DFT results

HSE06 predicts that molybdenum-site tantalum in IrMoO5 [Amm2] (site fraction 1/4) (remark: doubtful: the average over energy may be far from the value at the Fermi level itself, and can even change the other way) has a N(E) within ~0.4 eV of E_F of 0.197 states/eV per atom.